Simulation summary

When the Mn3Al(111) surface in Pm-3m is calculated with r2SCAN meta-GGA, the γ_surf is 1.6 J m-2.
When the Fe9Ga7(130) surface in Cmmm is calculated with r2SCAN meta-GGA, the γ_surf is 1.8 J m-2.